Computed values

formula	symmetry	method	remark	E_form [eV/atom]
orthorhombic HgCd₂S₂Se	Imm2	mBEEF	doubtful: it includes the strain energy of another functional's geometry	-0.55
orthorhombic InTi₂Hf₃	Cmmm	HSE06	doubtful: it includes the strain energy of another functional's geometry	-0.05
orthorhombic Ir₂Si	Pnma	PBEsol	-	-0.51
CrRu6Pd2	Immm	r²SCAN	doubtful: it includes the strain energy of another functional's geometry	0.16